CsCrCl3 (C2/c) | r2SCAN+U | ΔE_f: -1.78 eV per atom
Mg5Ga2 (Ibam, #72) | DFT (r2SCAN) | ΔE_f: -0.14 eV per atom; vs experimental value: formation enthalpy = -76.3 kJ/mol (referred to solid Mg and solid Ga)